Simulation summary

At the r2SCAN+U level, UNaK2Br6 (space group P21/c) shows an E(VB) − E(VB−1) in the spin channel of the valence-band maximum of 0.00 eV and an energy separation between the spin-up and spin-down valence-band maxima of 2.54 eV.
At the r2SCAN+U level, MnMgF4 (space group Cm) shows an E(VB) − E(VB−1) in the spin channel of the valence-band maximum of 0.06 eV.
At the r2SCAN+rVV10 level, C3H10Mn2N2Se2 (space group Cmc21) shows an E(VB) − E(VB−1) in the spin channel of the valence-band maximum of 0.00 eV.
According to r2SCAN+U, CeNaF4 (space group I41/amd) has an E(VB) − E(VB−1) in the spin channel of the valence-band maximum of 0.00 eV.
At the r2SCAN+U level, SnGa2NiO6 (space group R3) shows an E(VB) − E(VB−1) in the spin channel of the valence-band maximum of 0.00 eV.
According to r2SCAN+U, PuCoHgO6 (space group P-31c) has an E(VB) − E(VB−1) in the spin channel of the valence-band maximum of 0.00 eV.
According to r2SCAN+U, UNaRb2Br6 (space group P21/c) has an E(VB) − E(VB−1) in the spin channel of the valence-band maximum of 0.00 eV and an energy separation between the spin-up and spin-down valence-band maxima of 2.58 eV.
At the r2SCAN+rVV10 level, PuCe2Cs3Se6 (space group C2/m) shows an E(VB) − E(VB−1) in the spin channel of the valence-band maximum of 0.00 eV and an energy separation between the spin-up and spin-down valence-band maxima of 1.60 eV.
According to r2SCAN+U, Na2MnPO4F (space group P21/c) has an E(VB) − E(VB−1) in the spin channel of the valence-band maximum of 0.00 eV.
At the r2SCAN+rVV10 level, C18H34N4NiO14 (space group P-1) shows an E(VB) − E(VB−1) in the spin channel of the valence-band maximum of 0.04 eV and an energy separation between the spin-up and spin-down valence-band maxima of 0.06 eV.
At the r2SCAN level, CrCu2SiS4 (space group I-42m) shows an E(VB) − E(VB−1) in the spin channel of the valence-band maximum of 0.01 eV.
At the r2SCAN+rVV10 level, Nb3ICl7 (space group P3m1) shows an E(VB) − E(VB−1) in the spin channel of the valence-band maximum of 0.83 eV.
According to r2SCAN, PtRbO2 (space group Cmcm) has an E(VB) − E(VB−1) in the spin channel of the valence-band maximum of 0.02 eV.
At the r2SCAN+U+rVV10 level, In2MnMgBr6 (space group P-1) shows an E(VB) − E(VB−1) in the spin channel of the valence-band maximum of 0.00 eV.
At the r2SCAN level, Cu2TbGdO4 (space group P-3m1) shows an E(VB) − E(VB−1) in the spin channel of the valence-band maximum of 0.00 eV.
According to r2SCAN+rVV10, C5H9Br4FeN2 (space group P21) has an E(VB) − E(VB−1) in the spin channel of the valence-band maximum of 0.00 eV.
According to r2SCAN, VCaTeO6 (space group P-31c) has an E(VB) − E(VB−1) in the spin channel of the valence-band maximum of 0.00 eV.
According to r2SCAN, Fe2Cu10Sb4S13 (space group I-42m) has an E(VB) − E(VB−1) in the spin channel of the valence-band maximum of 0.00 eV.
At the r2SCAN level, GdLiSe2 (space group I41/amd) shows an E(VB) − E(VB−1) in the spin channel of the valence-band maximum of 0.00 eV.
At the r2SCAN+rVV10 level, AuSb2Xe2F12 (space group P-1) shows an E(VB) − E(VB−1) in the spin channel of the valence-band maximum of 0.63 eV.
At the r2SCAN+U level, UV3O10 (space group P-1) shows an E(VB) − E(VB−1) in the spin channel of the valence-band maximum of 0.00 eV.
At the r2SCAN+U level, Ti6Mn2Sr7BaO24 (space group Amm2) shows an E(VB) − E(VB−1) in the spin channel of the valence-band maximum of 0.00 eV.
According to r2SCAN+rVV10, PuAgKBr5 (space group C2/c) has an E(VB) − E(VB−1) in the spin channel of the valence-band maximum of 0.00 eV and an energy separation between the spin-up and spin-down valence-band maxima of 1.09 eV.
At the r2SCAN+U+rVV10 level, Mn3Na2Br6Cl2 (space group R-3m) shows an E(VB) − E(VB−1) in the spin channel of the valence-band maximum of 0.04 eV.
At the r2SCAN+U level, CoCu2F9 (space group C2/m) shows an E(VB) − E(VB−1) in the spin channel of the valence-band maximum of 0.20 eV.
According to r2SCAN, Nd2Fe2O3Se2 (space group I4/mmm) has an E(VB) − E(VB−1) in the spin channel of the valence-band maximum of 0.18 eV.
At the r2SCAN+U level, LaTi4P6O24 (space group P1) shows an E(VB) − E(VB−1) in the spin channel of the valence-band maximum of 2.83 eV and an energy separation between the spin-up and spin-down valence-band maxima of 2.86 eV.
According to r2SCAN+rVV10, Pm2CeRb3S6 (space group C2/m) has an E(VB) − E(VB−1) in the spin channel of the valence-band maximum of 1.97 eV and an energy separation between the spin-up and spin-down valence-band maxima of 1.94 eV.
According to r2SCAN+U+rVV10, TiGaCs2Br6 (space group Immm) has an E(VB) − E(VB−1) in the spin channel of the valence-band maximum of 0.01 eV.
According to r2SCAN+U, AgMnScCl6 (space group P-31c) has an E(VB) − E(VB−1) in the spin channel of the valence-band maximum of 0.00 eV.
According to r2SCAN, Ru2Tm5O12 (space group C2/m) has an E(VB) − E(VB−1) in the spin channel of the valence-band maximum of 0.00 eV.
At the r2SCAN level, Yb4SrSi5O17 (space group P21/m) shows an E(VB) − E(VB−1) in the spin channel of the valence-band maximum of 0.02 eV.